First-principles data

crystal & space group & theory & remark & energy of formation [eV/atom] & experimental value \\
\hline
La2BaO3 & P-3m1, #164 & HSE06 hybrid DFT & - & -2.76 & - \\
GaCoOsHf & F-43m, #216 & PET-OMat-S (machine-learned potential) & - & -0.40 & - \\
NbInTlNaTe4 & I222, #23 & PET-OMat-S (machine-learned potential) & - & -0.40 & - \\
Sn2OH2 & C2/m & r2SCAN+rVV10 & - & -0.31 & - \\
Ta4Nb3Ti & P4/mmm & GGA-PBEsol & - & 0.02 & - \\
SnPbSe4O12 & P-1 & r2SCAN meta-GGA & - & -0.99 & - \\
KLi2Sb & Pmmn & PET-OMAD-S+D3(BJ) (machine-learned potential) & - & -0.60 & - \\
Al2ZnV & I-4m2, #119 & WC & - & -0.19 & - \\
ordered In0.8Ga0.2Sb & R3m, #160 & GGA-PBEsol & - & -0.07 & - \\
K4Ta3NbO12 & Im-3m & GGA-PBEsol & - & -2.70 & - \\
barium yttrium oxide & Fd-3m, #227 & WC & doubtful: it includes the strain energy of another functional's geometry & -3.36 & - \\
β-Ti3Au & Pm-3n & MACE-MPA-0 (machine-learned potential) & - & -0.36 & - \\
WTiGeSi3 & P4/mmm & vdW-DF-cx & - & -0.38 & - \\
In3GaAs3Sb & Pm & SOGGA & - & -0.11 & - \\
CdZn5Se6 & P3m1 & PET-MAD-S 1.6 (machine-learned potential) & - & -0.84 & - \\
AlCuZr2 & I4/mmm, #139 & rev-vdW-DF2 & doubtful: it includes the strain energy of another functional's geometry & -0.28 & - \\
Li2KCsTe2 & P-3m1, #164 & DFT-LDA & - & -1.07 & - \\
RuCuAl2 & Fm-3m & PET-OMAD-S (machine-learned potential) & - & -0.42 & - \\
2H-AuAlO2 & P63/mmc & HSE06 hybrid DFT & - & -1.93 & - \\
AlRh7 & Fm-3m, #225 & OFR2 & - & -0.26 & - \\
Pb2Na2S3 & C2/m, #12 & rVV10 & doubtful: it includes the strain energy of another functional's geometry & -0.86 & - \\
AuFrS & Cmcm, #63 & r2SCAN meta-GGA & - & -0.86 & - \\
Cd2MgS2Se & I-4m2, #119 & r2SCAN+D3(BJ) & doubtful: it includes the strain energy of another functional's geometry & -1.07 & - \\
AlGaMgSe2STe & P1, #1 & LAK & - & -0.98 & - \\
Al3NiCuRu & P3m1, #156 & r2SCAN meta-GGA & - & -0.55 & - \\
Hg5S2Se2Te & R3m, #160 & PET-OMat-S+D3(BJ) (machine-learned potential) & - & -0.14 & - \\
HgMg2O3 & P-6m2, #187 & MACE-MPA-0 (machine-learned potential) & - & -1.79 & - \\
AlAgMg2S4 & I-42m, #121 & GGA-PBEsol & - & -1.10 & - \\
cuprostibite (dicopper antimonide) & - & optB88-vdW & - & 0.04 & formation enthalpy -0.0404 eV/atom (298 K) \\
CuLuSrSe2S & Cmc21, #36 & WC & doubtful: it includes the strain energy of another functional's geometry & -1.66 & - \\
In2CdGeSbAs3 & Cm, #8 & r2SCAN meta-GGA & - & -0.22 & - \\
RuMo & P21/m, #11 & HSE06 hybrid DFT & doubtful: it includes the strain energy of another functional's geometry & 0.20 & - \\